1. As2 O6 S1 (C2, no. 5): r2SCAN+D4 magnetization M 0.0 μB per atom
2. Ti3Se4 (C2/m): r2SCAN meta-GGA (remark: the magnetic order is undecided) magnetization M 0.0 μB per atom
3. 3R-NbS2 (R3m): r2SCAN meta-GGA (remark: the magnetic order is undecided) magnetization M 0.3 μB per atom
4. As1 Cs1 Zn1 (Cmcm, no. 63): r2SCAN+rVV10 magnetization M 0.0 μB per atom
5. W9Al2Si (P-3c1): r2SCAN meta-GGA magnetization M 0.0 μB per atom
6. Li1 P2 Rh2 (P4̄m2, no. 115): r2SCAN meta-GGA magnetization M 0.0 μB per atom
7. Cl6 Cs1 P1 (R3̄m, no. 166): r2SCAN+rVV10 magnetization M 0.0 μB per atom
8. Bi1 Br2 F1 (Immm, no. 71): optB86b-vdW magnetization M 0.0 μB per atom
9. Ge1 La2 Se1 (P4/mmm, no. 123): r2SCAN+rVV10 magnetization M 0.0 μB per atom
10. B2 C1 Co2 Lu1 (I4/mmm, no. 139): r2SCAN meta-GGA magnetization M 0.0 μB per atom
11. BaB2C4 (Amm2): r2SCAN meta-GGA magnetization M 0.0 μB per atom
12. Li3BiTe3 (R-3): r2SCAN+rVV10 magnetization M 0.0 μB per atom